First-principles data

A (10-10) film of Mo$_3$N$_4$Ta (about 7 Å thick) was studied in DFT (PBEsol), where its lattice parameter a equals 2.846 angstrom, its lattice parameter b equals 11.41 angstrom, its ⟨d$_{NN}$⟩ equals 2.112 angstrom and its thickness t measured between outermost atomic centres equals 6.342 angstrom.
Within DFT (r2SCAN), orthorhombic Ba$_3$O$_9$SnTi$_2$ (space group Cmm2) is found to have a lattice parameter a of 5.696 angstrom, a lattice parameter b of 17.09 angstrom and a unit-cell edge length c of 4.122 angstrom.
Within DFT (r2SCAN), TiTaSi4 (space group F222) is found to have a lattice parameter a of 4.787 angstrom, a lattice parameter b of 8.299 angstrom, a unit-cell edge length c of 8.588 angstrom, a crystallographic density D$_x$ of 6.641 g/cm3, a ⟨d$_{NN}$⟩ of 2.535 angstrom and a closest atom–atom distance of 2.514 angstrom.
Within DFT (PBE), tetragonal Cd$_2$CuGaSe$_4$ (space group I-42m) is found to have a lattice parameter a of 5.910 angstrom and a unit-cell edge length c of 11.93 angstrom.